{"compound": "rutile GeO2", "space_group": "P42/mnm", "system": "N on O's site next to a vacancy of O, charge -1, C1 symmetry", "method": "DFT (r2SCAN)", "mean N–Ge distance (defect N to 3 Ge neighbours) [angstrom]": 1.830, "total magnetic moment (spin contribution) [μB]": 0}